Calculated properties

amorphous InGaZnO4 (cooled at 3 K/ps), In atom (bonded to 5 O at 2.06 to 2.26 Å) (the higher in coupling of 2 such), defect-free, quenched sample 1; HSE06 on r2SCAN geometries (remark: such values missed their lab check, which had only other elements; a learned potential made the glass); ¹¹⁵In quadrupole coupling C_Q (eQV_zz/h) 355 MHz